Computed values

reaction Mo((CH3)3CN)2(N(CH3)2)2* → Mo(CH3C(CH2)(CH3)N)((CH3)3CN)(N(CH3)2)2* + H* on Mo(110) precovered with 3.4 N(CH3)2 per nm², slab area 1.75 × 10⁻¹⁴ cm² per cell | harmonic transition-state theory on RPBE//rev-vdW-DF2 (remark: the layer rearranges into a higher form than its reference, and a lower one may exist; may be too fast, as any rise to the separated fragments isn't counted; the reactant is unbound in this method, so this means little) | log10 of the forward rate coefficient in s⁻¹ at 200 °C: -51.1 | log10 of the forward rate coefficient in s⁻¹ at 300 °C: -41.3 | log10 of the forward rate coefficient in s⁻¹ at 400 °C: -34.5